Task: estimate the rev-vdW-DF2 result for Co(tmeda)Cl2 adsorbed on Co/Si-terminated CoSi(100) precovered with 2.6 N(CH3)2 per nm² (1.56 nm² cell, tmeda: tetramethylethylenediamine) (remark: an adsorbed state may be short-lived).
Answer: Co-N bond length within the adsorbate 2.24 Å and longest Co-Cl bond length within the adsorbate 2.47 Å